Simulation summary

rutile RuO₂, neutral ruthenium vacancy (V_Ru), supercell of 24 atoms, under oxygen-rich conditions / rev-vdW-DF2 (remark: doubtful: it includes the strain energy of another functional's geometry) / ΔE_f -0.56 eV
Ta3Te4 (space group P63/m) / OFR2 / density of states within about 0.4 eV of the Fermi energy 0.411 states/eV per atom
LaYSbBi (space group R3m), As substituting for Sb, 1 in 7 / r2SCAN / substitution energy -0.51 eV
Nb7Fe6 (space group R-3m) / MACE-MPA-0 (machine-learned potential) / V/N 14.8 Å^3/atom
Cd₃MgS₂Se₂ (space group #38) / HSE06 / cell length a 4.215 Å / unit cell dimension b 8.439 Å / lattice parameter c 11.91 Å
ordered In₀.₅Ga₀.₅Te (space group #140), (101) surface plane, 13.0 Å thick layer / r2SCAN / ionisation energy 4.24 eV
GaCrAg₂O₄ (space group #12), neutral oxygen vacancy (V_O) (next to 1 Ag and 3 Ga), supercell size: 32 atoms / GAM / calculated widest DOS gap near the Fermi level E_F 0.945 eV / calculated E_gap (HOMO-LUMO) 0.945 eV
CuYAs₂ (space group #12), substitutional silicon on the arsenic site (Si_As) (4-fold site), sublattice concentration 1/16 / PBEsol (remark: doubtful: the cells may differ in a second way, such as a distortion that only some of them made, so their differences needn't come from the stated change) / substitution energy 0.99 eV